Simulation summary

Calculations on interstitial H near the interface of Al2O3 on Al0.25Ga0.75N(0001) (4.6 Å into the amorphous Al2O3 from interface 2, the N face, (000-1), of Al0.25Ga0.75N against Al2O3, bonded to 1 O at charge +1, bonded to 2 Al at charge -1) with DFT-HSE06 (remark: one site in one model; a metastable level; this method missed its lab check) yield a thermodynamic charge transition level ε(0/-1) referenced to the Al0.25Ga0.75N valence band maximum of 1.44 eV, a conduction band minimum of Al0.25Ga0.75N minus the (0/-1) charge transition level of 2.27 eV, an Et − Ev (0/-1), a-Al2O3 of 2.11 eV and a CTL (0/-1) depth below the a-Al2O3 CBM of 3.33 eV. Calculations on the reaction MoH2Cp2* → MoH2(cyclo[CCHCHCHCH])(Cp)* + H* on Mo(110) with rev-vdW-DF2 (remark: it probably has a faster way to split) yield a C–H distance in the transition state, breaking bond of 1.54 angstrom, an abs(ν_imag) at the TS, rigid slab of 1127 cm⁻¹, a transition-state net Bader charge of the adsorbate of -1.57 e and an E_ZPE(TS) − E_ZPE(IS) of -0.17 eV. With LAK on r²SCAN geometries, we obtain for an O atom (bonded to 2 In and 2 Zn; 3.94 Å from the defect) at interstitial H (charge +1; as a hydroxyl; nearest metals Zn at 2.3 Å, Zn at 2.4 Å, In at 2.5 Å, In at 2.7 Å and Zn at 2.9 Å) in amorphous In-Zn oxide (In:Zn = 1:5) (remark: such values missed their lab check; a learned potential made the glass) a ¹⁷O QCC (C_Q) of 2.20 MHz. With rev-vdW-DF2, we obtain for Al(C2H5)(acac) adsorbed on Al/Cu-terminated θ-CuAl2(101) (acac: acetylacetonate) a length of the longest Al-O bond within the adsorbed species of 1.87 angstrom and a length of the longest C-O bond within the adsorbed species of 1.48 angstrom. Calculations on gaseous InCl2(OEt) (name: dichloro(ethoxo)indium) with binary-encounter-Bethe (BEB) theory on G0W0 levels//ωB97X-D3(BJ) (remark: not checked against measurements) yield a total ionisation cross section σ_ion for 12 eV electrons of 0.226 Å², a total ionisation cross section σ_ion for 15 eV electrons of 2.21 Å², a total ionisation cross section σ_ion for 20 eV electrons of 6.25 Å², a total ionisation cross section σ_ion for 30 eV electrons of 11.9 Å², a total ionisation cross section σ_ion for 50 eV electrons of 16.8 Å² and a total ionisation cross section σ_ion for 70 eV electrons of 17.9 Å². Calculations on an ordered monolayer of the thiol C6HF5S (R-SH → RS* + H*, R = pentafluorophenyl, H* on a surface anion) on unmodified WO3(001) in the monoclinic phase (molecular coverage 3.69 nm⁻², 2 per periodic cell) with optB88-vdW on rev-vdW-DF2 geometries (remark: this kind of calculation missed its lab check; such changes were mostly too negative; protons moved, so the layer isn't quite the equation's product) yield a ΔWF upon coating (vacuum-level offset, band bending not included) of -0.19 eV. Calculations on the etch step F2(g) → F (near the surface, with no covalent bond to it) + F (on 1 B) (F2 breaking its F-F bond) on monolayer h-BN (simulation box with 1.35 nm² in-plane area) with rev-vdW-DF2//r²SCAN+rVV10 (remark: not checked against measurements) yield an energy of the same dissociation relative to the separated reactants, product in its lowest-energy structure found even if bonded otherwise than in the equation of -1.25 eV. Calculations on an O atom (bonded to 1 In, 1 Ga and 2 Zn; 3.42 Å from the defect) at an O vacancy (charge 0; the missing O was bonded to 2 In and 2 Zn; nearest metals In at 1.6 Å, In at 1.8 Å, Zn at 2.3 Å, Zn at 2.5 Å and Zn at 3.2 Å) in amorphous oxide with a metal composition of In:Ga:Zn = 3:1:1 with DFT-r2SCAN (remark: such values missed their lab check; a learned potential made the glass; includes a lasting rearrangement of the glass) yield a ¹⁷O QCC (C_Q) of -2.64 MHz and an EFG asymmetry parameter η of 0.81.